Computed values

Calculations on a (11-20)-oriented surface of IrMo (P-6m2, No. 187) (8.2 Å film) with LDA (remark: doubtful) yield a DOS near EF (about ±0.2 eV) of 1.024 states/eV per atom. Calculations on a thin film exposing the (100) face of Al4Ba (about 9 Å thick) with GGA-PBE yield a vacuum work function of 3.5 eV. With HSE06, we obtain for As_Se in a sheet of Sb2SeTe2 (under +1.2% of biaxial strain in its plane, 1 in 7) a theoretical largest energy gap near the Fermi level of 0.549 eV, a theoretical gap between the highest occupied and lowest unoccupied levels of 0.122 eV and a largest atomic spin magnetic moment of 0.109 μ_B. Calculations on a (0001)-oriented surface of α-cobalt metal (6.0 Å film) with WC (remark: doubtful: it includes the strain energy of another functional's geometry) yield a surface energy of 2.5 J m-2. As measured, Co (β (HCP), P63/mmc) has a mean surface energy of 2.1 J/m².